Formula  Symmetry  System  Theory  Result
Sb4S3Te3  Cm  (010) slab, 4.1-Å-thick slab  PBEsol  electron affinity χ 3.66 eV
ZrTaNb2N4  P3m1  (11-20) slab, 7.5-Å-thick slab  r²SCAN+D3(BJ)-ATM  vacuum work function 3.96 eV